First-principles data

When Cd1 O3 Sr2 (space group I4/mmm, #139) is calculated with LDA (remark: without LO-TO splitting), the highest Γ-point phonon frequency is 505 cm^-1.
We ran GFN1-xTB (tight binding) on platinous sulfide (PtS) (space group P4₂/m, #84) ((001) in-plane biaxial strain of +1.5%) (remark: without LO-TO splitting) and found that its highest Γ-point phonon frequency is 366 cm^-1.
When Ga4 Sb2 Sn1 Te1 (space group I4̄2m, #121) is calculated with PET-OMAD-S (machine-learned potential) (remark: without LO-TO splitting), the highest Γ-point phonon frequency is 228 cm^-1.
When In3Al2As5 (space group R3m) (+4.5% uniaxial strain along [0001], other dimensions held) is calculated with MACE-MPA-0 (machine-learned potential) (remark: without LO-TO splitting), the highest Γ-point phonon frequency is 308 cm^-1.